Task: estimate the HSE06 result for a vacant As site close to the coherent, pseudomorphic In$_{0.5}$Ga$_{0.5}$P/GaAs(001) interface (4.9 Å into the GaAs from interface 1, site bonded to 4 Ga) (remark: one site in one model; the defect moves or rebonds away from this site; not converged with the cell's size; this method missed its lab check).
Answer: (-1/-3) charge transition level above the VBM of GaAs 0.94 eV, E$_{CBM}$(GaAs) − ε(-1/-3) 0.31 eV, (-1/-3) charge transition level above the VBM of In$_{0.5}$Ga$_{0.5}$P 1.30 eV and E$_{CBM}$(In$_{0.5}$Ga$_{0.5}$P) − ε(-1/-3) 0.46 eV

Q: What does TASK give for interstitial H near the interface of HfO2 on GaAs(110) (0.2 Å into the GaAs from interface 2, the lower (110) face of GaAs against HfO2, bonded to 1 O at charge +1, bonded to 2 Hf at charge -1) (remark: one site in one model; one charge is only metastable; its depth differs with its charge; the same calculation in HSE06 missed its lab check)?
A: The (0/-1) charge transition level above the VBM of GaAs is -0.34 eV.

Q: What does HISS give for an O vacancy with extra F near the Ga-terminated GaAs(001)/Al$_{2}$O$_{3}$ interface (0.1 Å into the amorphous Al2O3 from interface 1, the upper cation-terminated (001) face of GaAs against Al2O3) (remark: one site in one model; the same calculation in HSE06 missed its lab check)?
A: The (+1/-1) charge transition level above the VBM of GaAs is 1.42 eV.